Computed values

rosiaite-type nickel(II) antimonate; r2SCAN+U; ΔHf: -1.52 eV atom⁻¹
SiW2 [P4/mmm]; r²SCAN; ΔHf: -0.16 eV atom⁻¹
Al3KO5 (211) surface [P2_12_12_1]; r²SCAN (remark: may be polar); surface formation energy: 1.24 J m⁻²
N3Sc2Ti (001) surface [I4/mmm]; r²SCAN; work function: 2.02 eV
Cu12GeS12Si5Te12Zn6 [C2]; r2SCANh; theoretical density: 5.17 g/cc
Fe2PN3 [Cmc21], (310) surface; r²SCAN; work function: 5.04 eV
GaNdO4Sr [Cmcm]; rev-vdW-DF2 (remark: 4f moments left out); total magnetic moment per atom: 0.00 μB per atom
Mg4N6SnTa [C2]; r²SCAN; theoretical density: 6.23 g/cc; energy relative to competing phases: 137 meV/atom; cohesive energy (E_coh): 4.72 eV atom⁻¹; total DOS at the Fermi energy: 0.52 per eV per atom
GaO6Rh2 (110) surface [P4_2/mnm]; r²SCAN; surface formation energy: 1.26 J m⁻²
LaSiO3F [P-62c]; r2SCAN+U ΔSCF (remark: in a strongly distorted host); Stokes shift ΔS for Ce³⁺ ions: 0.59 eV
Ta2Sn [P4/nmm]; r2SCAN+rVV10; volume: 19.1 Å^3/atom
Hf5N4Sn2 [P6_3/mmc]; r²SCAN; theoretical density: 12.16 g/cc; cohesive energy (E_coh): 6.62 eV atom⁻¹; total DOS at the Fermi energy: 0.343 per eV per atom
copper germanium telluride [Imm2]; r²SCAN; ΔHf: -0.12 eV atom⁻¹ [experimental value: Cu2GeTe3 (phase not stated): formation enthalpy = -92 kJ/mol (298 K, EMF)]
LaVO4 [P21/c], interstitial H; the study of a defect in HSE06 (with r2SCAN's lattice and size correction); donor level below the CBM (HSE06): 1.79 eV; depth of the deepest CTL from the closest band edge (HSE06 hybrid functional): 1.79 eV; E_f(H_i⁺, EF = E_VBM) from HSE06 referenced to H2(g): -2.55 eV
CsPa3O8 [Cmcm]; r2SCAN+rVV10; total magnetic moment per atom: 0.00 μB per atom
O9Sr3W2 (113) surface [C2/c]; r²SCAN; surface formation energy: 0.56 J m⁻²